At the DFT-r2SCAN level, Y4Bi2F (I4/mmm) shows a calculated density of 7.10 g/cm³, a cohesive energy of 4.38 eV atom⁻¹ and a D(E_F) of 0.792 per eV per atom.

According to DFT-r2SCAN, GeS3Tl2 (P-1) has a calculated density of 5.73 g/cm³ and a cohesive energy of 3.30 eV atom⁻¹. Experimentally, it has a density of 5.66 g/cm³ (triclinic, directly measured density).

According to DFT-PBE, B6RuSc2 (P6/mmm) has a calculated density of 5.07 g/cm³, an energy above the convex hull of competing phases of 117 meV per atom, a cohesive energy of 6.47 eV atom⁻¹ and a D(E_F) of 0.43 per eV per atom.

According to DFT-PBE, BiHf2KO6 (P21/m) has a calculated density of 8.31 g/cm³, an energy above the convex hull of competing phases of 32 meV per atom and a cohesive energy of 6.10 eV atom⁻¹.

At the DFT-r2SCAN level, AsNiZr (P-62m) shows a calculated density of 8.04 g/cm³, an energy above the convex hull of competing phases of 91 meV per atom, a cohesive energy of 5.28 eV atom⁻¹ and a D(E_F) of 0.83 per eV per atom.

At the DFT-r2SCAN level, nickel tetrafluoride (NiF4) (Cmce) (spin polarisation off) shows a calculated density of 4.06 g/cm³, a cohesive energy of 3.15 eV atom⁻¹ and a D(E_F) of 0.582 per eV per atom.

At the DFT-r2SCAN level, HfRu9 (Pmma) shows a calculated density of 12.72 g/cm³, an energy above the convex hull of competing phases of 112 meV per atom, a cohesive energy of 6.36 eV atom⁻¹ and a D(E_F) of 0.84 per eV per atom.

At the DFT-r2SCAN level, BeH5La (Imm2) shows a calculated density of 4.21 g/cm³, an energy above the convex hull of competing phases of 0 meV per atom and a D(E_F) of 0.04 per eV per atom.

At the r2SCAN+rVV10 level, Bi2Th3 (I4/mmm) shows a calculated density of 11.41 g/cm³, a cohesive energy of 5.47 eV atom⁻¹ and a D(E_F) of 0.66 per eV per atom.

According to DFT-r2SCAN, AlEuFO2 (P4/mmm) has a calculated density of 6.98 g/cm³, an energy above the convex hull of competing phases of 144 meV per atom and a cohesive energy of 5.85 eV atom⁻¹.

At the DFT-r2SCAN level, CuSnY (P3m1) shows a calculated density of 6.92 g/cm³, an energy above the convex hull of competing phases of 53 meV per atom, a cohesive energy of 4.38 eV atom⁻¹ and a D(E_F) of 0.30 per eV per atom.

According to DFT-r2SCAN, V4SiB4 (Immm) has a calculated density of 5.45 g/cm³, an energy above the convex hull of competing phases of 93 meV per atom, a cohesive energy of 6.08 eV atom⁻¹ and a D(E_F) of 0.43 per eV per atom.

According to DFT-r2SCAN, MnPPt5 (P4/mmm) has a calculated density of 16.63 g/cm³, an energy above the convex hull of competing phases of -41 meV per atom, a cohesive energy of 5.55 eV atom⁻¹ and a D(E_F) of 0.40 per eV per atom.

At the DFT-PBE level, ordered In0.5Al0.5S (C2/c) shows a calculated density of 3.25 g/cm³, an energy above the convex hull of competing phases of -22 meV per atom and a cohesive energy of 3.79 eV atom⁻¹.

According to DFT-r2SCAN, Ga2Ni2O5 (C2/m) has a calculated density of 6.27 g/cm³, an energy above the convex hull of competing phases of 39 meV per atom and a cohesive energy of 4.91 eV atom⁻¹.

According to DFT-r2SCAN, NiPZr2 (P21/m) has a calculated density of 6.37 g/cm³, an energy above the convex hull of competing phases of 165 meV per atom, a cohesive energy of 5.77 eV atom⁻¹ and a D(E_F) of 0.55 per eV per atom.